- lone W atom adsorbed on Al(111) with both in-plane lattice constants expanded by 3%: transition-state theory on r2SCAN+rVV10 (remark: not checked against measurements; functionals disagree on its spin; the prefactor is assumed, and may be tenfold off) rate constant kex(25 °C) per path for exchange with a surface atom 1.1e+09 s⁻¹, rate constant kex(100 °C) per path for exchange with a surface atom 7.8e+09 s⁻¹, rate constant kex(250 °C) per path for exchange with a surface atom 7.9e+10 s⁻¹, rate constant kex(400 °C) per path for exchange with a surface atom 3.1e+11 s⁻¹